First-principles data

α-cristobalite SiO2(101) slab terminated by 4.9 single Si–OH groups per nm² of surface, etch step (*O)2SiF2 + HCOOH(g) → (*O)SiF2(OCHO) + *OH (HCOOH breaking the Si-O back bond; once the site has reacted with 1 HF), simulation box with 1.63 nm² in-plane area by r2SCAN+rVV10 (remark: not checked against measurements) → energy of adsorption before reaction (negative = favourable) -0.67 eV, energy change on forming the product from the separated reactants 0.00 eV, product energy relative to the separated reactants at the best site found -0.10 eV
amorphous InGaZnO4 slab with an areal density of 6.9 OH per nm², etch step *Ga + *OH + HCl(g) → *Ga-Cl + H2O(g) (HCl turning OH into H2O, with its Cl going to Ga), periodic surface cell, 1.16 nm² in area by HSE06-D3(BJ)//r2SCAN+rVV10 (remark: not checked against measurements; one patch of a glass that a learned potential made; the surface is metastable, as it has a lower form) → adsorption energy of the reactant in the initial state, negative when bound -0.48 eV, energy change of reaction, separated reactants to products after desorption -0.85 eV, reaction energy from the separated reactants to the adsorbed products, before desorption -1.40 eV, desorption energy of the product molecule 0.55 eV
Si0.5Ge0.5(100), with OH on each dimer's Si and H on its Ge, on alternate sides of the row, etch step (*Ge)(*GeH)(*Si)Si(OH) + HF(g) → (*Ge)(*GeH)SiF(OH) + *SiH (HF breaking the Si-Si back bond), at the Si that starts bonded to O at 1.66, Si at 2.36, Ge at 2.40 and Ge at 2.47 Å, whose 2.36 Å bond breaks, 1.22 nm² cell by r2SCAN+rVV10 (remark: not checked against measurements; one random arrangement of the alloy) → energy of adsorption before reaction (negative = favourable) -0.73 eV, energy change on forming the product from the separated reactants -1.05 eV
chlorine-terminated Ge(111) surface, reaction AsH3(g) + Cl* → AsH2* + HCl(g) (exchange with a surface group; the two bonds swap partners) at a surface Ge atom, slab model with a 1.25 nm² lateral cell by HSE06-D3(BJ)//r2SCAN+rVV10 (remark: not checked against measurements) → ΔE_ads before reaction (negative if bound) -0.16 eV, energy change on going from the separated reactants to the separated products -0.24 eV, reaction energy from separated reactants to adsorbed products, before desorption -0.42 eV, desorption energy E_des (gaseous product) 0.18 eV
fluorinated β-Ga2O3(010) with 11.6×10¹⁴ F/cm², ligand transfer F* + BBr3 → Br* + BFBr2, which hands Br to a top Ga atom (originally bonded to 3 F and 2 O), periodic surface cell, 1.37 nm² in area by rev-vdW-DF2//r2SCAN+rVV10 (remark: not checked against measurements; the surface is metastable, as it has a lower form) → adsorption energy of the reactant in the initial state, negative when bound -1.51 eV, energy change of reaction at infinite separation of reactants and products, using the lowest-energy form of the surface found -1.23 eV
Si(100)-(2×1), with one Cl on each dimer atom, etch step (*Ge)2(*GeCl)SiCl + Cl(g) → (*Ge)2SiCl2 + *GeCl• (Cl• breaking the Si-Ge dimer bond, from the Si side; Ge in place of three of the site's Si neighbours), 1.18 nm² cell by rev-vdW-DF2//r2SCAN+rVV10 (remark: not checked against measurements; without the halogen atom's spin-orbit coupling) → adsorption energy of the reactant in the initial state, negative when bound -0.39 eV
β-Si3N4(0001) with 6.0 surface NH2 and 6.0 surface NH species per square nanometre, reaction N-MoCl4* + N2H4 → N-MoCl3(NHNH2)* + HCl (co-reactant's ligand exchange; following N-H* + MoCl5 → N-MoCl4* + HCl; the grafted Mo is bonded to one N of the surface; one surface proton has also moved), slab model with a 1.50 nm² lateral cell by HSE06-D3(BJ)//r2SCAN+rVV10 (remark: not checked against measurements) → ΔE_ads before reaction (negative if bound) -0.93 eV, energy change on going from the separated reactants to the separated products 0.65 eV, reaction energy from separated reactants to separated products, best site found 0.49 eV, reaction energy from separated reactants to adsorbed products, before desorption 0.27 eV, desorption energy E_des (gaseous product) 0.39 eV
otherwise H-covered Si(001)-2×1, with one C atom in the nearest like top site that isn't bonded to the site, reaction SiHCl3(g) → SiHCl2* + Cl* (dissociative adsorption) at the two atoms of one dimer (bare Si and bare Si), 2.36 nm² cell by r2SCAN+rVV10 (remark: not checked against measurements) → ΔE_ads before reaction (negative if bound) -0.43 eV, E(product) − E(separated reactants) -2.45 eV